Q: What does GGA-PBEsol give for the orthorhombic CGeSi$_{4}$ (010) surface (Imm2, #44) (film thickness 7.2 Å)?
A: The work function is 4.9 eV.

Task: estimate the GGA-PBE result for the orthorhombic NbTi$_{2}$CN$_{2}$ (001) surface (Immm, #71) (film thickness 18.3 Å).
Answer: work function 3.2 eV

Q: What does BLYP give for the (100) surface of Hf2Pd (I4/mmm) (6.5 Å film)?
A: The work function is 2.7 eV.

Task: estimate the LDA result for the cubic calcium hexaboride (110) surface (Pm$\bar{3}$m, #221) (film thickness 14.7 Å).
Answer: work function 5.3 eV
When CaB6 (Pm-3m) is measured, the work function is 2.86 eV (Richardson constant 2.6 A/cm2K2).

Q: What does r²SCAN give for the orthorhombic PtCoGeSi (010) surface (Pmc2$_{1}$, #26) (film thickness 12.1 Å)?
A: The work function is 4.7 eV.

Q: What does optB86b-vdW give for the δ′-dititanium nitride (001) surface (film thickness 8.8 Å)?
A: The work function is 3.8 eV.

Q: What does PBE+D3(BJ) give for a two-dimensional crystal of 2H-niobium disulfide (2 layers thick)?
A: The work function is 6.1 eV.

Task: estimate the LDA result for a two-dimensional crystal of orthorhombic SrZrTe$_{6}$ (strontium zirconium telluride) (Amm2, #38) (1 ML) (remark: doubtful).
Answer: work function 4.6 eV

Q: What does PBE+D3(BJ) give for a two-dimensional crystal of monoclinic VZrAs$_{2}$Cl$_{2}$ (Pm, #6) (2 layers thick) (remark: doubtful)?
A: The work function is 5.0 eV.

Q: What does GGA-PBEsol give for the monoclinic Nb-Mo compound NbMo (100) surface (P2/m, #10) (film thickness 6.5 Å)?
A: The work function is 3.8 eV.

Q: What does r2SCAN+rVV10 give for a two-dimensional crystal of monoclinic TaMoSe$_{4}$ (tantalum molybdenum selenide) (C2/m, #12) (2 layers thick)?
A: The work function is 5.6 eV.

Q: What does LDA give for the (100) surface of In2GaAl3As6 (C2/m) (13.6 Å film)?
A: The work function is 4.6 eV.

Task: estimate the GGA-PBEsol result for the tetragonal Al-Co-Cu compound Al$_{2}$CoCu (110) surface (P4/mmm, #123) (film thickness 4.0 Å).
Answer: work function 4.8 eV

Q: What does GGA-PBE give for the monoclinic Pd$_{2}$SiGe (001) surface (P2$_{1}$, #4) (film thickness 16.1 Å)?
A: The work function is 4.6 eV.

Task: estimate the GGA-PBE result for the tetragonal NbHfCN (110) surface (P4/mmm, #123) (film thickness 9.0 Å).
Answer: work function 3.0 eV

Q: What does r²SCAN give for the (11$\bar{2}$0) surface plane of trigonal NbTiN$_{2}$ (niobium titanium nitride) (P3m1, #156) (film thickness 6.4 Å)?
A: The work function is 3.4 eV.

Task: estimate the GGA-PBEsol result for a (100) film of TiSe (about 10 Å thick).
Answer: work function 4.7 eV

Q: What does r²SCAN give for a two-dimensional crystal of trigonal HfSeTe (P3m1, #156) (4 layers thick) (remark: doubtful)?
A: The work function is 5.0 eV.

Q: What does GGA-PBEsol give for the tetragonal niobium arsenide (110) surface (I4$_{1}$md, #109) (film thickness 6.1 Å)?
A: The work function is 3.9 eV.

Q: What does GGA-PBEsol give for a (001) film of TiCu2 (about 9 Å thick (on the ordered crystal's own axes))?
A: The work function is 4.6 eV.

Q: What does r²SCAN give for the (11-20) surface of HfNbN2 (P-3m1) (4.5 Å film)?
A: The work function is 4.0 eV.

Task: estimate the r²SCAN result for the tetragonal Ag-Ni-Sn compound Ag$_{2}$NiSn (100) surface (P4/nmm, #129) (film thickness 4.2 Å).
Answer: work function 4.2 eV

Q: What does LDA give for the monoclinic Ti$_{2}$SiGe (010) surface (C2/m, #12) (film thickness 7.3 Å)?
A: The work function is 4.1 eV.

Task: estimate the PBE+D3(BJ) result for a two-dimensional crystal of trigonal NbNBr (P3m1, #156) (2 layers thick) (remark: doubtful).
Answer: work function 4.6 eV

Task: estimate the LDA result for the monoclinic Mn-Fe-Ni compound MnFe$_{2}$Ni$_{3}$ (001) surface (P2/m, #10) (film thickness 12.2 Å).
Answer: work function 4.9 eV

Q: What does GGA-PBEsol give for the CrB-type calcium monosilicide (100) surface (film thickness 13.5 Å)?
A: The work function is 3.5 eV.

Task: estimate the GGA-PBEsol result for the orthorhombic Mn-Co-Pd-Ni compound MnCoPdNi (110) surface (Pmm2, #25) (film thickness 6.3 Å).
Answer: work function 4.9 eV

Q: What does rev-vdW-DF2 give for a two-dimensional crystal of orthorhombic PbSiCSn (Pmm2, #25) (3 layers thick) (remark: doubtful)?
A: The work function is 4.5 eV.

Q: What does r²SCAN give for the B33 NiZr (001) surface (Cmcm, #63) (film thickness 4.0 Å)?
A: The work function is 4.0 eV.

Q: What does revPBE give for a two-dimensional crystal of tungsten ditelluride?
A: The work function is 4.4 eV.

Task: estimate the HSE result for a (110) film of BSb (about 8 Å thick, with N for the outermost Sb) (remark: doubtful: the step to a band edge, which was taken from another method's bands, may not hold here).
Answer: work function 5.5 eV

Task: estimate the optB86b-vdW result for the (10-10) surface of NiCu2Al3 (P-3m1) (14.3 Å film).
Answer: work function 4.7 eV